Computed values

When the (001) Au<sub>6</sub>CuAl<sub>2</sub> surface (Fmmm) (18.6 Å thick film) is calculated with r2SCAN, the calculated energy gap is 0.00 eV.
When the (101) Ta<sub>4</sub>CoSi surface (P4/mcc) (5.8 Å thick film) is calculated with HSE06, the calculated energy gap is 0.00 eV.
When the (001) surface of SiGe (Fmmm) (14.6 Å film, hydrogen-capped) is calculated with PBEsol, the calculated energy gap is 0.40 eV. Experimentally, Si0.5Ge0.5 (alloy, amorphous) has an optical gap of 1.45 eV (film, hydrogenated a-Si,Ge:H, about 50 at.% Ge, glow discharge, Tauc plot).
We ran PBEsol on the (110) Pd<sub>2</sub>AgGa surface (P4/mmm) (4.1 Å thick film) and found that its calculated energy gap is 0.00 eV.
We ran HSE06 on the (010) SrNiF<sub>4</sub> surface (Cmc2<sub>1</sub>) (21.5 Å thick film) (remark: not the ground state) and found that its calculated energy gap is 5.64 eV.
When the (100) surface of ZrPd2Cu (I4/mmm) (3.9 Å film) is calculated with HSE06, the calculated energy gap is 0.00 eV.
We ran BEEF-vdW on the (001) HfPd<sub>4</sub>Au<sub>4</sub> surface (I4/mmm) (7.8 Å thick film) and found that its calculated energy gap is 0.00 eV.
When the (001) CaPdAs<sub>2</sub> surface (Cmcm) (9.3 Å thick film) is calculated with r2SCAN, the calculated energy gap is 0.00 eV.
When LaYFe<sub>2</sub>CSi<sub>2</sub> (Cm) is calculated with HISS, the calculated energy gap is 0.00 eV.
When the (101) La<sub>6</sub>Sn<sub>3</sub>O<sub>2</sub> surface (I4/mmm) (9.5 Å thick film) is calculated with r²SCAN+D3(BJ), the calculated energy gap is 0.00 eV.
We ran vdW-DF-cx on SrCa<sub>2</sub>Mg<sub>3</sub>O<sub>6</sub> (C2/m) and found that its calculated energy gap is 3.94 eV.
When NaAg<sub>3</sub>ZrSe<sub>2</sub>S<sub>2</sub> (Cmm2) is calculated with HSE06, the calculated energy gap is 2.17 eV.